First-principles data

PET-OMat-S (machine-learned potential) predicts that BaCa2Br6 (No. 162) (remark: without LO-TO splitting) has a highest-frequency Γ mode without LO–TO splitting of 198 1/cm.
DFT-r2SCAN predicts that a Ti_{Zn} center in chalcopyrite zinc tin phosphide (1 in 8) has a computed largest eigenvalue gap in the neighborhood of the Fermi level of 0.406 eV and a computed highest occupied to lowest unoccupied eigenvalue gap of 0.147 eV. In experiments on undoped ZnSnP2 (chalcopyrite, I-42d), the band gap is 1.45 eV.